## SrScAs(100) slab (space group P4/nmm), 19.1 Å thin film
MS-B86bl results
remark: doubtful: it includes the strain energy of another functional's geometry
surface energy: 0.74 J m⁻²

## Pd<sub>2</sub>Ni<sub>3</sub>GeSi<sub>3</sub>(010) slab (space group Amm2), 10.7 Å thin film
HSEsol results
remark: doubtful: it includes the strain energy of another functional's geometry
surface energy: 1.60 J m⁻²

## RaAs<sub>2</sub>O<sub>6</sub> (space group P-31m), neutral As vacancy (V<sub>As</sub>), 27-atom supercell, referenced to the pure elements
optB88-vdW results
remark: doubtful: it includes the strain energy of another functional's geometry
energy of formation: 11.21 eV

## Pb<sub>6</sub>STe<sub>5</sub> (space group P-3m1), substitutional Cu impurity at the Pb site (Cu<sub>Pb</sub>) (site 2 of 3), 1 out of 24
DFT-HSE06 results
remark: doubtful: it includes the strain energy of another functional's geometry
energy of substitution: 1.54 eV

## Pd<sub>3</sub>NiSe<sub>4</sub> (space group P4<sub>2</sub>/m), substitutional Bi impurity at the Pd site (Bi<sub>Pd</sub>) (site 1 of 2), 1 out of 12
DFT-PBEsol results
D(E) averaged from about 0.4 eV below to about 0.4 eV above E<sub>F</sub>: 0.302 states/eV per atom

## HfAgGe2 (space group P4/nmm), (101) surface, 3.6 Å film
SevenNet-l3i5 (machine-learned potential) results
surface energy: 1.27 J m⁻²

## BaPdTe (space group P63/mmc), neutral Te vacancy, 24-atom cell
DFT-PBEsol results
calculated energy of the lowest unoccupied state relative to the highest occupied state: 0.000 eV

## CoNi7Ge4 (space group Pm), Ag substituting for Ni (site 2 of 7), 1 in 14
DFT-r2SCAN results
D(E) averaged from about 0.4 eV below to about 0.4 eV above E<sub>F</sub>: 0.493 states/eV per atom

## Sc<sub>4</sub>Ge<sub>2</sub>Sb (space group I-42d), substitutional Ga impurity at the Sb site (Ga<sub>Sb</sub>), 1 out of 4
r²SCAN+SOC results
remark: doubtful: it includes the strain energy of another functional's geometry
energy of substitution: 0.83 eV

## Zr<sub>3</sub>Pt (space group Pm-3n)
DFT-r2SCAN results
ρ<sub>calc</sub>: 9.662 g/cm³
mean nearest-neighbour (NN) spacing: 2.801 Å
cell parameter a: 5.441 Å
Zr–neighbour distance averaged over the 14 closest atoms: 3.162 Å

## BaCu<sub>2</sub>O<sub>2</sub> (space group I4<sub>1</sub>/amd), substitutional Cs impurity at the Ba site (Cs<sub>Ba</sub>), 1 out of 6
PET-OMat-S (machine-learned potential) results
energy of substitution: 2.39 eV

## CaBiO2I (space group I4mm), (100) surface, 8.0 Å film
HISS+SOC results
ionisation energy: 6.03 eV

## CsRbNa2Cd2O4 (space group C2)
DFT-PBEsol results
mean high-frequency relative permittivity: 3.970
orientationally averaged refractive index in the long-wavelength limit: 1.993

## ordered PuAs<sub>0.5</sub>P<sub>0.5</sub> (space group P4/mmm)
PBEsol+SOC results
D(E) averaged from about 0.4 eV below to about 0.4 eV above E<sub>F</sub>: 2.505 states/eV per atom
largest atomic spin magnetic moment: 4.431 μ_B
magnitude of the largest atomic orbital magnetic moment: 2.937 μ_B
mixing enthalpy with respect to Fm-3m PuAs and Fm-3m PuP: 18.11 meV atom⁻¹

## Sb<sub>3</sub>Se<sub>2</sub> (space group R-3m), substitutional S impurity at the Se site (S<sub>Se</sub>), 1 out of 14
rVV10 results
D(E) averaged from about 0.4 eV below to about 0.4 eV above E<sub>F</sub>: 0.568 states/eV per atom

## Ba<sub>2</sub>InTe<sub>4</sub> (space group P2<sub>1</sub>/m), neutral In vacancy (V<sub>In</sub>), 28-atom host supercell
DFT-r2SCAN results
remark: doubtful: the cells may differ in a second way, such as a distortion that only some of them made, so their differences needn't come from the stated change
D(E) averaged from about 0.4 eV below to about 0.4 eV above E<sub>F</sub>: 0.523 states/eV per atom